With r2SCAN, we obtain for half-Heusler HfRhSb a volumetric mass density of 10.91 g cm⁻³, a formation energy with respect to competing phases of -299 meV/atom and a cohesive energy of 5.85 eV per atom.
With r2SCAN, we obtain for Pb$_2$O$_3$ (space group P2$_1$/c, No. 14) a volumetric mass density of 9.82 g cm⁻³, a formation energy with respect to competing phases of 9 meV/atom and a cohesive energy of 3.93 eV per atom. As measured, it has a density of 10.05 g/cm³ (298 K).
With r2SCAN+rVV10, we obtain for K6Po2Te (space group Immm) a volumetric mass density of 3.09 g cm⁻³, a formation energy with respect to competing phases of 4 meV/atom and a cohesive energy of 2.55 eV per atom.
With PBE, we obtain for BeF$_2$ (space group I$\bar{4}$3m, No. 217) a volumetric mass density of 1.53 g cm⁻³, a formation energy with respect to competing phases of 4 meV/atom and a cohesive energy of 5.27 eV per atom. Measurements on BeF2 (amorphous, vitreous) find a density of 2 g/cm³. Measurements on BeF2 (cristobalite) find a cohesive energy of 4.94 eV per atom.
Calculations on HgMnO$_3$ (space group R$\bar{3}$c, No. 167) with PBE yield a volumetric mass density of 9.25 g cm⁻³, a formation energy with respect to competing phases of 171 meV/atom and a cohesive energy of 3.65 eV per atom.
With r2SCAN+U, we obtain for Na2CrMoO4 (space group P2/m) a volumetric mass density of 4.89 g cm⁻³.
With r2SCAN, we obtain for Sr-åkermanite (Sr$_2$MgSi$_2$O$_7$) a volumetric mass density of 3.68 g cm⁻³, a formation energy with respect to competing phases of -18 meV/atom and a cohesive energy of 6.12 eV per atom.
With r2SCAN+rVV10, we obtain for CuFeSe2 (space group I-42d) a volumetric mass density of 5.53 g cm⁻³, a formation energy with respect to competing phases of 28 meV/atom and a cohesive energy of 3.95 eV per atom. As measured, it has a density of 5.45 g/cm³ (eskebornite, X-ray density).
Calculations on RbNiO$_2$ (space group I$\bar{4}$2d, No. 122) with r2SCAN+U yield a volumetric mass density of 4.56 g cm⁻³ and a formation energy with respect to competing phases of 55 meV/atom.
With r2SCAN, we obtain for CaNiSn (space group P4/nmm, No. 129) a volumetric mass density of 5.37 g cm⁻³, a formation energy with respect to competing phases of 14 meV/atom, a cohesive energy of 3.82 eV per atom and a total DOS at the Fermi energy of 0.72 per eV per atom.
Calculations on Cs$_2$KRhBr$_6$ (space group P2$_1$/c, No. 14) with PBE yield a volumetric mass density of 3.99 g cm⁻³, a formation energy with respect to competing phases of 9 meV/atom and a cohesive energy of 2.88 eV per atom.
With r2SCAN, we obtain for LaMn$_2$Ni$_3$ (space group P6/mmm, No. 191) a volumetric mass density of 7.51 g cm⁻³, a formation energy with respect to competing phases of 40 meV/atom, a cohesive energy of 4.29 eV per atom and a total DOS at the Fermi energy of 0.50 per eV per atom.